Computed values

| Formula | Symmetry | Method | Remark | Mn-site bond length averaged over the 3 nearest neighbours [Å] |
|---|---|---|---|---|
| monoclinic Mn₂HfGeN₄ | No. 8 | DFT-r2SCAN | not the ground state | 2.089 |